According to WC, the (110) surface of Mg5Hf3 (P4/mmm) (11.0 Å film) (remark: doubtful: it includes the strain energy of another functional's geometry) has a surface formation energy of 1.34 J/m2.
At the vdW-DF3-opt1 level, the (11-20) surface of Au3Sb2 (R-3m) (7.9 Å film) (remark: doubtful: it includes the strain energy of another functional's geometry) shows a surface formation energy of 0.86 J/m2.